Computed values

Task: estimate the r2SCAN result for Nb2CN (P-3m1, No. 164) (-0.75% biaxial strain in the (10-10) plane).
Answer: V/N 10.8 Å³ per atom

Task: estimate the PBEsol result for Ge6Se5Te (C2/m) (-1% biaxial strain in the (010) plane).
Answer: V/N 21.9 Å³ per atom

Task: estimate the HSEsol result for Cr3Fe intermetallic (Pm-3n, No. 223) (remark: doubtful).
Answer: B0 322 GPa

Task: estimate the r²SCAN+D3(BJ) result for C6Br4O6Ru2 (C2/m, No. 12) (+3.6% shear strain between [100] and [010]) (remark: doubtful).
Answer: direction-averaged hole mass mh (harmonic mean) 5.395 m₀